First-principles data

Experiment gives Al0.5In0.5P (alloy, F-43m) a smallest direct gap of 2.61 eV (film, 6e+17 carriers per cm³, p-type cladding layer in laser structure, photoreflectance). HSE06 gives AlInP$_{2}$ [P3m1] a calculated lowest direct bandgap of 2.412 eV.

Experimentally, AgBr (phase not stated) at ambient pressure has a smallest direct gap of 4.44 eV (4.2 K, exciton peak plus binding energy, optical absorption). PBEsol gives rock salt AgBr (pressurized to 8 GPa) a calculated lowest direct bandgap of 3.051 eV.